Calculated properties

1. HgSiSbH (P3m1): r²SCAN+rVV10 V/N 26.2 Å³/atom